wurtzite GaN, boron at the gallium position, charge +1, spin 1/2, about C3v symmetry, nucleus: Ga with 4 N at 1.93 to 1.94 Å, 1.93 Å from the atom with the most spin, mean of 3 alike
functional: DFT-HSE06
remark: the isotropic part lacks core polarization
⁶⁹Ga isotropic hyperfine coupling: -97.7 MHz
dipolar hyperfine coupling T(⁶⁹Ga) (A∥ = A_iso + 2T): -0.60 MHz